Computed values

compound; symmetry; case; functional; smallest direct quasiparticle gap from G0W0 on top of r2SCAN [eV]; minimum direct gap minus fundamental gap from G0W0 on top of r2SCAN [eV]
rhombohedral NaTaN2; R-3m; start: r²SCAN; G0W0@r2SCAN; 2.94; 0.64